DFT results

HSE06 hybrid DFT predicts that TiIrZnGa (F-43m) has a computed E_gap of 0.69 eV. HSE06 hybrid DFT gives DyO8RbS2 (Pnna, no. 52) (remark: 4f levels left out) a computed E_gap of 7.78 eV.